HSE06 on r2SCAN geometries gives an O atom (bonded to 1 Ga and 3 Zn; 3.07 Å from the defect) at interstitial H (charge -1; as H on metal; nearest metals Zn at 1.7 Å, Zn at 2.0 Å, In at 2.4 Å, In at 2.8 Å and Ga at 3.6 Å) in amorphous mixed oxide of indium, gallium and zinc in the atomic proportions 2:3:1 (remark: such values missed their lab check; a learned potential made the glass; usually not the lowest form at this charge; includes a lasting rearrangement of the glass) a nuclear quadrupole coupling constant C_Q of ¹⁷O of -2.13 MHz.